Calculated properties

tetragonal Ba2TiS4 [I4/mmm] | r2SCAN+rVV10 shifted to the HSE06 gap | calculated blueshift of the absorption onset from the bandgap 0.23 eV | energy at which direct absorption first reaches 10 per micrometre 1.88 eV | 589 nm absorption coefficient due to k-conserving transitions 16 per μm | limiting efficiency of a 0.5-micrometre-thick solar cell based on the direct absorption spectrum 16.8 %